DFT results

molybdenite (MoS<sub>2</sub>) (P6<sub>3</sub>/mmc), P<sub>S</sub>-Re<sub>Mo</sub>, 2H polytype, at the measured lattice, charge 0, atom: S with 1 Re at 2.38 Å and 2 Mo at 2.40 to 2.41 Å, 2.4 Å from the defect / r²SCAN / Bader charge of S (ground state): -0.57 e / change in the Bader charge of S (from the perfect crystal): 0.05 e
TiN (Fm-3m), cleavage through a sheet of S on N sites in the (100) plane, 2.79 S per nm² or 1 per 4 primitive cells of the plane, neutral cell, cut between atomic planes 2.12 Å apart, with Ti and N outermost on both sides, with S in the crystal before cleaving / r²SCAN / Bader charge of S: -1.32 e / shortest S-Ti distance: 2.289 Å / expansion normal to the sheet: 0.18 Å
m-HfO<sub>2</sub>, S<sub>O</sub>-S<sub>O</sub>, charge +2, on the O site with 3 Hf at 2.04 to 2.14 Å, atom: S with 1 S at 2.07 Å and 5 Hf at 2.42 to 3.32 Å, part of the defect / r²SCAN / Bader charge of S (ground state): -0.65 e